Task: estimate the Boltzmann equation in PET-MAD, on a structure that the potential relaxed and DFT didn't result for Cs2NaP3O9 [P213, cubic] (temperature: 300).
Answer: relative coherence contribution to the lattice thermal conductivity at 300 K (BTE, machine-learned potential) 53.00 %, 4ph share of the total scattering rate of heat-carrying phonons at 300 K (phonon BTE with an ML potential) 13.0 %, phonon mean free path at 50% cumulative lattice thermal conductivity at 300 K (BTE, machine-learning potential) 11.1 nm, phonon thermal conductivity along a at 300 K from the BTE with MLIP force constants 0.41 W/m-K, BTE-calculated LTC along the b axis at 300 K using a machine-learning force field (MLFF) 0.41 W/m-K and lattice thermal conductivity along the c axis at 300 K (BTE, MLIP) 0.41 W/m-K

Task: estimate the Boltzmann equation in PET-OMat, on a structure that the potential relaxed and DFT didn't result for copper rhodium thorium oxide (CuRh2ThO6) [Cmmm, orthorhombic] (temperature: 300).
Answer: relative coherence contribution to the lattice thermal conductivity at 300 K (BTE, machine-learned potential) 2.04 %, 4ph share of the total scattering rate of heat-carrying phonons at 300 K (phonon BTE with an ML potential) 5.6 %, phonon mean free path at 50% cumulative lattice thermal conductivity at 300 K (BTE, machine-learning potential) 57.1 nm, phonon thermal conductivity along a at 300 K from the BTE with MLIP force constants 11.98 W/m-K, BTE-calculated LTC along the b axis at 300 K using a machine-learning force field (MLFF) 10.91 W/m-K and lattice thermal conductivity along the c axis at 300 K (BTE, MLIP) 14.70 W/m-K

Q: What does Boltzmann equation in PET-MAD, on a structure that the potential relaxed and DFT didn't give for potassium sodium beryllium phosphide (K2Na2BeP2) [C2/m, monoclinic] (temperature: 300)?
A: The relative coherence contribution to the lattice thermal conductivity at 300 K (BTE, machine-learned potential) is 8.00 %, the 4ph share of the total scattering rate of heat-carrying phonons at 300 K (phonon BTE with an ML potential) is 11.0 %, the phonon mean free path at 50% cumulative lattice thermal conductivity at 300 K (BTE, machine-learning potential) is 17.8 nm, the phonon thermal conductivity along a at 300 K from the BTE with MLIP force constants is 1.62 W/m-K, the BTE-calculated LTC along the b axis at 300 K using a machine-learning force field (MLFF) is 2.21 W/m-K and the lattice thermal conductivity along the c axis at 300 K (BTE, MLIP) is 2.09 W/m-K.

Task: estimate the Boltzmann equation in PET-OMat, on a structure that the potential relaxed and DFT didn't result for cerium hafnium oxide (CeHf7O16) [P1, triclinic] (temperature: 300).
Answer: relative coherence contribution to the lattice thermal conductivity at 300 K (BTE, machine-learned potential) 13.08 %, 4ph share of the total scattering rate of heat-carrying phonons at 300 K (phonon BTE with an ML potential) 4.4 %, phonon mean free path at 50% cumulative lattice thermal conductivity at 300 K (BTE, machine-learning potential) 30.6 nm, phonon thermal conductivity along a at 300 K from the BTE with MLIP force constants 5.06 W/m-K, BTE-calculated LTC along the b axis at 300 K using a machine-learning force field (MLFF) 5.04 W/m-K and lattice thermal conductivity along the c axis at 300 K (BTE, MLIP) 5.31 W/m-K